Calculated properties

[r²SCAN+rVV10] ilmenite-type LiO3Ta [R-3]: shear modulus = 44 GPa, Young's modulus = 114 GPa [expt.: LiO3Ta (R3c): Young's modulus 200 GPa (approximate value); LiO3Ta (trigonal, R3c): shear modulus 92.02 GPa (298 K, Hill average of measured adiabatic single-crystal elastic constants)]
[r²SCAN+rVV10] KSc2AsS2 [P63/mmc]: shear modulus = 42 GPa, Young's modulus = 103 GPa